Calculated properties

| Crystal | Symmetry | Method | Result |
|---|---|---|---|
| Ag$_2$AsSe$_3$ | P2$_1$/c | r²SCAN+rVV10 with the gap of HSE06, with independent particles | optical constant k of the film at 193 nm 1.97; real part of the film's complex refractive index at 193 nm 1.76; thickness needed to block 193 nm light to OD 3 54 nm |
| Bi$_2$Sb$_2$Se$_3$ | R$\bar{3}$m | r²SCAN+D4, with independent particles | optical constant k of the film at 193 nm 1.58; real part of the film's complex refractive index at 193 nm 0.82 |
| CaCuSn | F-43m | r²SCAN, with independent particles | optical constant k of the film at 193 nm 2.04; real part of the film's complex refractive index at 193 nm 0.88 |
| Sc$_2$GeO$_5$ | C2/c | r²SCAN+rVV10 with the gap of HSE06, with independent particles | optical constant k of the film at 193 nm 0.04; real part of the film's complex refractive index at 193 nm 2.42 |
| GaAl3O6 | R-3 | r²SCAN with the gap of HSE06, with independent particles | optical constant k of the film at 193 nm 0.00; real part of the film's complex refractive index at 193 nm 1.96 |
| MnCo2In2 | Immm | r²SCAN, with independent particles | optical constant k of the film at 193 nm 2.26; real part of the film's complex refractive index at 193 nm 1.31; thickness needed to block 193 nm light to OD 3 49 nm |
| ScSbS$_3$ | P2$_1$/m | r²SCAN+rVV10 with the gap of HSE06, with independent particles | optical constant k of the film at 193 nm 2.60; real part of the film's complex refractive index at 193 nm 1.78 |
| TcSc$_5$ | C2/m | r²SCAN, with independent particles | optical constant k of the film at 193 nm 1.58; real part of the film's complex refractive index at 193 nm 0.97; thickness needed to block 193 nm light to OD 3 72 nm |
| triiron aluminide (Fe$_3$Al) | Fm$\bar{3}$m | r²SCAN, with independent particles | optical constant k of the film at 193 nm 1.69; real part of the film's complex refractive index at 193 nm 1.65; thickness needed to block 193 nm light to OD 3 64 nm |
| BaSi6ON8 | Imm2 | r²SCAN with the gap of HSE06, with independent particles | optical constant k of the film at 193 nm 0.31; real part of the film's complex refractive index at 193 nm 2.55 |
| Ni$_5$Fe$_7$ | P4/mmm | r²SCAN, with independent particles | optical constant k of the film at 193 nm 1.63; real part of the film's complex refractive index at 193 nm 1.06 |
| Ni$_7$Co | Fm$\bar{3}$m | r²SCAN, with independent particles | optical constant k of the film at 193 nm 2.09; real part of the film's complex refractive index at 193 nm 1.49 |
| Tm3PbC | Pm-3m | r²SCAN, with independent particles | optical constant k of the film at 193 nm 1.83; real part of the film's complex refractive index at 193 nm 0.89 |
| orthorhombic CrVO4 | Cmcm | r²SCAN+U with the gap of HSE06, with independent particles | optical constant k of the film at 193 nm 1.44; real part of the film's complex refractive index at 193 nm 2.52 |
| ScTlS$_2$ | P6$_3$/mmc | r²SCAN with the gap of HSE06, with independent particles | optical constant k of the film at 193 nm 2.43; real part of the film's complex refractive index at 193 nm 1.84 |
| Co$_2$Mg$_3$Tb$_2$ | Cmmm | r²SCAN, with independent particles | optical constant k of the film at 193 nm 1.55; real part of the film's complex refractive index at 193 nm 0.73 |
| Heusler InMnNi$_2$ | - | r²SCAN, with independent particles | optical constant k of the film at 193 nm 1.73; real part of the film's complex refractive index at 193 nm 1.69; thickness needed to block 193 nm light to OD 3 62 nm |
| Fe3Si | Fm-3m | r²SCAN, with independent particles | optical constant k of the film at 193 nm 1.74; real part of the film's complex refractive index at 193 nm 2.11; thickness needed to block 193 nm light to OD 3 60 nm |
| Ni$_4$YB | P6/mmm | r²SCAN, with independent particles | optical constant k of the film at 193 nm 1.76; real part of the film's complex refractive index at 193 nm 1.37 |
| In$_4$As$_3$Te | I$\bar{4}$2m | r²SCAN, with independent particles | optical constant k of the film at 193 nm 2.23; real part of the film's complex refractive index at 193 nm 1.16 |
| Co$_5$Gd$_2$B$_4$ | Fmmm | r²SCAN, with independent particles | optical constant k of the film at 193 nm 1.86; real part of the film's complex refractive index at 193 nm 1.97; thickness needed to block 193 nm light to OD 3 57 nm |
| B2 cobalt aluminide | - | r²SCAN, with independent particles | optical constant k of the film at 193 nm 2.01; real part of the film's complex refractive index at 193 nm 2.47; thickness needed to block 193 nm light to OD 3 51 nm |
| TlDy$_6$Si$_2$ | P$\bar{6}$2m | r²SCAN, with independent particles | optical constant k of the film at 193 nm 1.85; real part of the film's complex refractive index at 193 nm 1.44 |
| Cd$_2$MgTe$_3$ | Cmc2$_1$ | r²SCAN with the gap of HSE06, with independent particles | optical constant k of the film at 193 nm 2.24; real part of the film's complex refractive index at 193 nm 1.85 |
| Tb$_6$Cs$_2$N$_2$Te$_7$ | C2/m | r²SCAN+rVV10 with the gap of HSE06, with independent particles | optical constant k of the film at 193 nm 1.87; real part of the film's complex refractive index at 193 nm 2.10 |
| Gd2Ni2Al | Immm | r²SCAN, with independent particles | optical constant k of the film at 193 nm 1.79; real part of the film's complex refractive index at 193 nm 1.32; thickness needed to block 193 nm light to OD 3 61 nm |
| V$_2$Al$_4$O$_9$ | P$\bar{3}$c1 | r²SCAN+U with the gap of HSE06, with independent particles | optical constant k of the film at 193 nm 0.23; real part of the film's complex refractive index at 193 nm 2.10 |
| Pt$_2$Ti | Immm | r²SCAN, with independent particles | optical constant k of the film at 193 nm 2.10; real part of the film's complex refractive index at 193 nm 1.27 |
| AuYGe | P6$_3$mc | r²SCAN, with independent particles | optical constant k of the film at 193 nm 2.06; real part of the film's complex refractive index at 193 nm 1.43; thickness needed to block 193 nm light to OD 3 53 nm |
| NbAl$_{11}$La$_6$O$_{28}$ | C2 | r²SCAN with the gap of HSE06, with independent particles | optical constant k of the film at 193 nm 0.22; real part of the film's complex refractive index at 193 nm 2.17 |
| CrRh3 | P-6m2 | r²SCAN, with independent particles | optical constant k of the film at 193 nm 2.35; real part of the film's complex refractive index at 193 nm 0.82; thickness needed to block 193 nm light to OD 3 48 nm |
| CsCl-type RuSi | Pm-3m | r²SCAN, with independent particles | optical constant k of the film at 193 nm 1.30; real part of the film's complex refractive index at 193 nm 2.67; thickness needed to block 193 nm light to OD 3 79 nm |